Q: What does DFT (r2SCAN) give for the recoil ejection of NH3 from the surface of aminated monoclinic HfO2(001), with 3.8 bridging NH2 and 3.8 bridging OH per nm², then modified (added HF: 5.7 per nm²) (kick along the outward normal to the group NH3 as a whole, which has no covalent bonds to the surface and whose N lies 0.73 Å below the highest atom, 1.06 nm² cell at 0 K) (remark: not checked against measurements)?
A: The unrelaxed removal energy of neutral NH3 (all atoms fixed) is 0.70 eV.